Computed values

gas-phase dissociative ionization e⁻ + InH2Et → InHEt⁺ + H + 2 e⁻ by PBE0-D3(BJ)//ωB97X-D3(BJ) (remark: not checked against measurements) => thermochemical threshold energy at 0 K 9.00 eV
Si dangling bond (backed by three N) near the interface of SiO2 on Si3N4, 6.8 angstroms inside the Si3N4 (amorphous) from interface 1 by DFT-HSE06 (remark: one site in one model; the glass itself may hold the carrier; a lower state of another sort isn't counted; this method missed its lab check; includes rebonding) => mass-weighted displacement ΔQ between the charge states (+1/-1) 7.8 amu^½ Å